According to RPBE on r2SCAN geometries, solute K atoms in TiSi$_2$ (No. 70) (chemical potentials bounded by the elemental phases or spontaneous vacancy formation, competing compounds not considered) (remark: the same calculation in r2SCAN missed its lab check) has an equilibrium activation energy of diffusion by Si vacancies, from its most stable site (Ti-rich) of 1.82 eV and an equilibrium activation energy of diffusion by Si vacancies, from its most stable site (Si-rich) of 2.60 eV.